Compound  Space group  Functional  net magnetization [Bohr magnetons per atom]
KLiMg3O4  Cm, No. 8  r2SCAN  0.00
LiCu5I6  P3m1, No. 156  r2SCAN+D4  0.00